Simulation summary

formula & symmetry & system & theory & remark & result \\
\hline
Hf4S2Se5Te & P3m1 & - & DFT-r2SCAN & - & density of states within about 0.4 eV of the Fermi level 0.136 states/eV per atom \\
SnY$_3$Te$_2$ & C2/c & I atom occupying a Te lattice site (I$_{Te}$) (site 2 of 2), 1 in 12 & DFT-r2SCAN & - & density of states within about 0.4 eV of the Fermi level 0.349 states/eV per atom \\
PtB(11-20) slab & P-3m1 & 9.2 Å film & DFT (LDA) & doubtful: it includes the strain energy of another functional's geometry & surface energy 2.20 J/m2 \\
Ge5Si7 & Pmm2 & Sn substituting for Ge (site 4 of 5), 10% Sn & GFN1-xTB (tight binding) & - & computed gap between filled and empty levels 0.058 eV \\
SnNa$_4$Se$_4$ & P-42$_1$c & - & PET-MAD-S 1.6 (machine-learned potential) & - & volume 27.0 Å³/atom \\
SnPb$_3$Se$_3$Te & P4mm & neutral Pb vacancy defect (Vac$_{Pb}$) (site 2 of 3), 32-atom cell & r2SCAN+rVV10 & - & computed gap between filled and empty levels 0.000 eV; computed widest gap near the Fermi level 0.203 eV \\
CuLa$_3$ & Imm2 & - & PET-MAD-S 1.6 (machine-learned potential) & - & formation energy -0.04 eV/atom \\
Sc$_4$Se$_3$S & Cmmm & B atom occupying a Se lattice site (B$_{Se}$) (site 2 of 2), 1 in 12 & MACE-MPA-0 (machine-learned potential) & - & substitution energy 1.24 eV \\
CdMgTe$_2$ & Pmc2$_1$ & Ag atom occupying a Mg lattice site (Ag$_{Mg}$), 1 in 8 & DFT-r2SCAN & - & lattice constant a 4.604 Å; lattice constant b 7.935 Å; lattice constant c 7.534 Å; mean distance from the doped site to its 4 nearest neighbours 2.781 Å; change in volume per atom -0.347 % \\
Ga$_2$InNi$_2$(0001) slab & P-3m1 & 9.7 Å film & r2SCAN+rVV10 & - & density of states within about 0.2 eV of the Fermi level 0.324 states/eV per atom \\
Sr2Zn3InAl4 & C222 & Li substituting for Zn (4-fold site), 1 in 9 & DFT-HSE06 & - & density of states within about 0.4 eV of the Fermi level 0.281 states/eV per atom \\
CuAsO$_4$(110) slab & I4$_1$md & 6.7 Å film & PBEsol+U & - & electron affinity 7.51 eV \\